r²SCAN run on CeOsSi3 (space group I4mm) finished: plasma energy ħω_p = 2.30 eV, root-mean-square Fermi velocity = 2.47 ×10⁵ m/s, ρλ = 26.8 ×10⁻¹⁶ Ω m², lowest free-carrier plasma energy = 2.29 eV, maximum plasma frequency = 2.30 eV, product of bulk resistivity and mean free path (ρ0λ) along the optimal axis = 24.4 ×10⁻¹⁶ Ω m²